DFT results

HSE06 on r²SCAN geometries gives a Zn atom (bonded to 4 O; 3.60 Å from the defect) at an O vacancy holding two H (charge +2; as one H on metal and a hydroxyl; the missing O was bonded to 2 In and 2 Zn; nearest metals In at 1.9 Å, In at 2.1 Å, Zn at 2.4 Å, Zn at 3.1 Å and Ga at 3.6 Å) in low-density non-crystalline InGaZnO4 (mass density 5.53 g/cm³) (remark: such values missed their lab check; a learned potential made the glass) a nuclear quadrupole coupling constant C_Q of ⁶⁷Zn of 35.6 MHz.